Computed values

HISS gives an O vacancy near the interface of amorphous Al2O3 on amorphous In3GaZn2O8 (2.6 Å into the amorphous In3GaZn2O8 from interface 1, at a site bonded to 3 In + 1 Zn) (remark: one site in one model; a metastable level in HSE06; the glass itself may hold the carrier; the defect moves or rebonds away from this site; not converged with the cell's size; a lower structure may be missing; the same calculation in HSE06 missed its lab check) an ε(+2/+1) − E_VBM, a-In3GaZn2O8 of 2.74 eV.
r2SCAN+rVV10 predicts that single Ag atom on free-standing monolayer 1H-WS2 with one S of the top layer substituted by O (relaxed adsorption configuration, approached from below) has an electrons lost by Ag according to Bader charge analysis of 0.20 e, a m_Hirshfeld(Ag) of 0.55 μB, a total magnetization of 1 μB and a shortest Ag–S distance d_min of 2.75 Å.
r2SCAN meta-GGA predicts that an O atom (bonded to 1 In and 2 Ga at 1.80 to 2.13 Å) in underdense amorphous InGaZnO4 of density 5.24 g/cm³ (defect-free, melt-quenched sample 1) (remark: such values missed their lab check; a learned potential made the glass) has a ¹⁷O quadrupole coupling C_Q (eQV_zz/h) of 4.62 MHz and an asymmetry ηQ of the quadrupole coupling tensor of 0.66.
optB88-vdW//r2SCAN+rVV10 gives the reaction MoCl5 → MoCl4* + Cl* at a full inhibitor layer of aniline (bound by aniline + OH* → C6H6N* + H2O; 3.9 per nm²) on a-Ta2O5 (4.7 OH/nm²) (cell footprint 1.27 nm²) (remark: not checked against measurements; from a constrained structure, not a true saddle; its electronic state is in doubt; one patch of a glass that a learned potential made; the constraint may raise the top; the slab has a lower form) a ΔETS (vs. separated reactants) of 1.33 eV.
HSE06 hybrid DFT gives Pt5Ti3 [Ibam] (crystal structure from r2SCAN, cell edges a, c, b in order of increasing length) a mean Fermi velocity vF of 3.58 ×10⁵ m/s.
LAK + Boltzmann transport with a constant mean free path predicts that Ni5Ga3Sn2 [Cmcm] (r2SCAN structure, axes a < c < b) (remark: not checked against measurements) has an orbital contribution to the transverse MR ratio (3-axis avg., B·λ = 100 T·nm) of 2.9 %, an orbital contribution to the transverse MR ratio (3-axis avg., B·λ = 1000 T·nm) of 58 %, an ordinary (orbital) longitudinal magnetoresistance averaged over three axes at a field–mean-free-path product of 100 T nm of 1.5 % and an ordinary (orbital) longitudinal magnetoresistance averaged over three axes at a field–mean-free-path product of 1000 T nm of 21 %.
r2SCAN+rVV10 predicts that HfCl4 on bare hex-La2O3(0001) (undissociated, 0.83 molecules/nm²) (remark: not checked against measurements) has an adsorption energy E_ads (negative = exothermic) of -2.90 eV.
GGA-PBEsol gives cluster of 4 Ir atoms on Mo(110) (lowest-energy isomer identified, without surface reaction) (remark: the same calculation in r2SCAN+rVV10 missed its lab check) a −E_form per atom of the adsorbed cluster, relative to isolated adatoms (positive = stable) of 0.23 eV, a detachment energy of one atom to an isolated adatom of 0.43 eV, a formation energy per metal atom (reference: bulk metal) of 0.01 eV, an average binding energy per atom of the supported cluster, free-atom reference (positive = bound) of 8.37 eV and a reaction energy for dissociation into adsorbed fragments of 2 and 2 atoms of 0.69 eV.
one-shot HSE06 on r2SCAN+rVV10 orbitals and geometries gives an unsupported (001) nanosheet comprising 6 cationic layers of m-Hf0.5Zr0.5O2 (P21/c) (Hf and Zr occupying alternate planes, -3% equibiaxial strain, adsorbate-free) (remark: not checked against measurements) a surface energy per unit area (mean of both faces, relative to the equally strained crystal) of 1.39 J m⁻², an energy relative to the unstrained bulk monoclinic (P21/c) phase of 442.3 meV per cation and an energy of the equally strained parent crystal relative to the unstrained bulk monoclinic (P21/c) phase of 79.4 meV per cation.
r2SCAN + T-matrix and Boltzmann transport predicts that Si-site Fe (Fe_Si) in 4H-SiC (4H polytype, Si(h) site, q = 0, defect concentration 1×10²⁰ cm⁻³) (remark: this method missed its lab check) has a lattice thermal conductivity perpendicular to the c axis at 300 K of 260 W/mK and a lattice thermal conductivity along the c axis at 300 K of 228 W/mK.
r2SCAN-D4/SMD//B3LYP-D4 predicts that the aqueous cleavage of the Si-N bond of Si(NHSiH3)2F-NHSiH3 (a cluster model of silicon nitride) by HF2⁻ with NH4⁺ (3 further explicit waters, etchant at 1 mol/L, its parts already together, associative path) (remark: this method missed its lab check) has a ΔG of the product complex vs. separated reactants (25 °C) of -43.8 kJ/mol.
r2SCAN meta-GGA gives AlNi [Pm-3m] (pulled along [100] under a steady isostatic pressure of 8 GPa, otherwise free to deform, stress and strain zeroed after pressurization) an enthalpy change ΔH at a tensile strain of 1% of 0.5 meV/atom, an enthalpy change ΔH at a tensile strain of 2.5% of 2.7 meV/atom, an enthalpy change ΔH at a tensile strain of 5% of 9.5 meV/atom, an enthalpy change ΔH at a tensile strain of 7.5% of 19.3 meV/atom, an enthalpy change ΔH at a tensile strain of 10% of 31.6 meV/atom and an enthalpy change ΔH at a tensile strain of 12.5% of 45.3 meV/atom.
r2SCAN meta-GGA gives Ca and Ge co-doped wurtzite AlN (16.7% and 16.7% of cation sites, respectively) (no applied stress, one SQS realization with cell contents Al32Ca8Ge8N48, uniformly poled (one domain)) (remark: not checked against measurements) a C11 of 302 GPa, a C12 of 123 GPa, a C13 of 99 GPa, a C33 of 292 GPa and a C44 of 88 GPa.
r2SCAN meta-GGA predicts that the S-O pair (S_O–O_i) in low quartz (SiO2) (charge 0, C1 symmetry, local vibrational mode: the only one, mainly a stretch of Si-O, in a phonon gap) (remark: its lab check passed, but had no case like this) has a harmonic wavenumber ν̃ of 954 1/cm, a harmonic LVM frequency with the defect's ¹⁶O replaced by ¹⁸O of 922 1/cm and a wavenumber ν̃ in the harmonic approximation (Si-30 replacing one Si-28 atom 1.63 Å away from the defect's O) of 946 1/cm.
harmonic transition-state theory on optB88-vdW//rev-vdW-DF2 predicts that dissociation of adsorbed CHCCHC into 2 adsorbed CHC on Ru(0001) at an O precoverage of 3.9 nm⁻² (1.02 nm² of surface per periodic cell) (remark: the same calculation in rev-vdW-DF2 missed its lab check on clean surfaces' barriers; the layer rearranges into a higher form than its reference, and a lower one may exist) has a base-10 logarithm of the forward reaction rate constant in s⁻¹ at 200 °C of -2.6, a base-10 logarithm of the forward reaction rate constant in s⁻¹ at 300 °C of 0.3, a base-10 logarithm of the forward reaction rate constant in s⁻¹ at 400 °C of 2.3 and a log10 of the reverse reaction rate per site in s⁻¹ at unit coverages and 300 °C of 3.8.
B2GP-PLYP-D3(BJ)//ωB97X-D3(BJ) gives the gas-phase ion-pair formation e⁻ + TiMeCl → TiCl⁺ + CH3⁻ + e⁻ (remark: not checked against measurements) a thermochemical threshold at 0 K of 9.71 eV.
HSE06 hybrid DFT gives an O vacancy in amorphous In-Ga-Zn oxide (In:Ga:Zn = 3:1:1) (31 sampled sites that can trap electrons, Fermi level at the conduction band minimum) (remark: a learned potential made the glass; not checked against measurements) a share of sites most stable in charge state +2 of 84 % and a share of sites most stable in charge state 0 of 16 %.
r2SCAN-D4//ωB97X-D3(BJ) predicts that gaseous ZrCpCl⁻ (quartet, anion of: chloro(cyclopentadienyl)zirconium) (remark: the doublet is spin-contaminated, so the true gap may differ much; a ground state's spin is unsure) has a change in electronic energy from quartet to doublet of 0.18 eV.
optB88-vdW//rev-vdW-DF2 gives the elementary reaction CH3NH* → CH3* + NH* on the Sc–Si termination of ScSi(010) (indices for a cell with c < a < b) (remark: not checked against measurements; the program warned about an electronic state) a reaction energy with each species adsorbed separately of -0.02 eV.
rev-vdW-DF2 predicts that the reaction WO2I* → WO2* + I* on Si-terminated tetragonal WSi2(112) (remark: this method puts whole depositions too far uphill; the surface itself rearranges) has a reaction energy with each species adsorbed separately of 0.04 eV.
DD-RSH-CAM predicts that Si-site Pb (Pb_Si) in Si2ON2 [Cmc2_1] (remark: a further charge may be stable; the carriers may be the host's own; a charge may not be stable) has a minimum stable charge state of -4 e.
HSE06 on r2SCAN+rVV10 geometries gives cation-anion co-doped bulk AlN in the graphite-like hexagonal phase (sheets held planar, Be replacing 2.08% of cations and O replacing 2.08% of anions) (stress-free, Al47BeN47O SQS supercell, one configuration) (remark: not checked against measurements) an energy above the wurtzite phase of 218.6 meV per formula unit.
HSE06-D3(BJ)//r2SCAN+rVV10 predicts that the etch step *Al + *OH + HF(g) → *Al-F + H2O(g) (HF turning OH into H2O) on AlN(0001), with OH on three in four of the top Al atoms and H2O on the rest (1.00 nm² cell) (remark: not checked against measurements; the polar slab has an unscreened field; the surface is metastable, as it has a lower form) has an apparent activation barrier relative to the separated reactants of -0.21 eV and a reverse barrier from the adsorbed products of 0.54 eV.
RPBE//PBE0-D3(BJ) predicts that the gas-phase reaction CH3NH2 → CH3 + NH2 has a ΔrH(298 K) of 323.7 kJ/mol.